- cubic O6 Pt1 Ra2 Sr1 (No. 225): r2SCAN volume per atom 16.2 Å3/atom
- InAlAsSb (P3m1), neutral In-on-Al antisite, 36-atom cell: r2SCAN avg. 1NN radial relaxation around the defect (+ outward, − inward) 0.127 angstrom, max. displacement of host atoms 0.128 angstrom
- tetragonal B2 Co9 Si4 (No. 121): HSE03 density of electronic states g(E) within roughly 0.4 eV on either side of the Fermi level 0.238 states/eV per atom, spin polarisation in the vicinity of the Fermi level 10.94 %, largest local spin magnetic moment μ$_{spin}$ 1.099 μB
- monoclinic C6 Si5 Sn1 (No. 8), neutral silicon-site vacancy (site 1 of 5), 36 atoms per supercell: r2SCAN (remark: doubtful: the run may have ended in a false, metastable or unconverged electronic or spin state) avg. 1NN radial relaxation around the defect (+ outward, − inward) 0.203 angstrom, max. displacement of host atoms 0.230 angstrom
- tetragonal N3 Y2 Zr1 (No. 139): HSE06 density of electronic states g(E) within roughly 0.4 eV on either side of the Fermi level 0.158 states/eV per atom
- tetragonal Al1 Mg4 Pd1 (No. 97), (1 0 0) surface plane, film thickness 16.8 Å: HSE06 density of electronic states g(E) within roughly 0.2 eV on either side of the Fermi level 0.378 states/eV per atom
- monoclinic Ga2 N8 Sc5 Y1 (No. 8), neutral gallium-site vacancy (5-fold site), 48 atoms per supercell: r2SCAN computed maximum gap around the Fermi energy 1.185 eV, computed highest occupied to lowest unoccupied eigenvalue gap 0.000 eV
- orthorhombic Nb2 Ni1 Si2 (No. 71): rVV10 density of electronic states g(E) within roughly 0.4 eV on either side of the Fermi level 0.369 states/eV per atom
- orthorhombic K2 Nb1 O6 Ta1 (No. 44), sodium substitutional on potassium, on 1 of 8 sublattice sites: rev-vdW-DF2 (remark: doubtful: the cells may differ in a second way, such as a distortion that only some of them made, so their differences needn't come from the stated change) computed maximum gap around the Fermi energy 2.090 eV, computed highest occupied to lowest unoccupied eigenvalue gap 2.090 eV [measured: undoped KTa0.5Nb0.5O3 (alloy): band gap = 3.6 eV]
- monoclinic Cd1 Mg3 O7 Zn3 (No. 8), neutral zinc-site vacancy (site 3 of 3), vs. pure elements, 28 atoms/cell: LDA (remark: doubtful: it includes the strain energy of another functional's geometry) defect formation energy 6.69 eV
- trigonal Ge2 S3 Se5 Sn2 (No. 156), neutral germanium-site vacancy (next to 6 Se), 36 atoms per supercell: r²SCAN+D3(BJ) avg. 1NN radial relaxation around the defect (+ outward, − inward) -0.022 angstrom, max. displacement of host atoms 0.927 angstrom
- cubic Cs2 F6 Na1 Tl1 (No. 225), gold substitutional on thallium, on 1 of 4 sublattice sites: r2SCAN substitution energy E$_{sub}$ 3.79 eV
- tetragonal Ca2 Ni3 P4 (No. 115), neutral nickel-site vacancy (site 3 of 3), vs. pure elements, 36 atoms/cell: MACE-MPA-0 (machine-learned potential) defect formation energy 1.36 eV
- La3ScAl4O12 (Im-3m): MACE-MPA-0 (machine-learned potential) formation energy per atom -3.34 eV per atom
- cubic Pu1 Ru1 (No. 221): r2SCAN (remark: doubtful) density of electronic states g(E) within roughly 0.2 eV on either side of the Fermi level 1.598 states/eV per atom, mean Fermi velocity ⟨v$_{F}$⟩ 2.210 10⁵ m/s, spin polarisation in the vicinity of the Fermi level 66.08 %, largest local spin magnetic moment μ$_{spin}$ 4.642 μB
- rhombohedral Ge1 N8 Si2 Sn3 (No. 160), arsenic substitutional on nitrogen (next to 2 Si and 2 Sn), on 1 of 16 sublattice sites: r2SCAN substitution energy E$_{sub}$ 3.18 eV
- VPt3 (Pm-3m), Ge substituting for V, 1 in 8: r2SCAN (remark: doubtful) cell spin magnetic moment 9.439 μB
- tetragonal Al1 Cr4 (No. 87), (1 1 0) surface plane, film thickness 9.0 Å: HSE03 density of electronic states g(E) within roughly 0.2 eV on either side of the Fermi level 0.379 states/eV per atom
- rhombohedral Ga1 Mg3 (No. 166), neutral magnesium-site vacancy (site 1 of 2), in the magnesium-rich limit, using a cell of 32 atoms: PET-MAD-S 1.6 (machine-learned potential) defect formation energy 0.51 eV
- As2 Ga1 Y6, slab model of the (10$\bar{1}$0) surface, slab thickness of about 14 Å, indexed in the ordered cell, Y atoms nearest the surface replaced with Sc: SG4 E$_{vac}$ − E$_{F}$ 2.86 eV
- L12 VRh$_{3}$, (1 1 1) surface plane, film thickness 6.5 Å: LDA (remark: doubtful: it includes the strain energy of another functional's geometry) surface energy per unit area 2.82 J/m2
- Cs2K3NaI6 (Cm): HSE06 computed band gap 4.71 eV
- RbPt2Se2S (C2/m): PET-OMat-S+D3(BJ) (machine-learned potential) volume per atom 25.2 Å3/atom
- monoclinic Cd2 In3 P3 Se3 Zn1 (No. 8): HSE06 formation energy per atom -0.54 eV per atom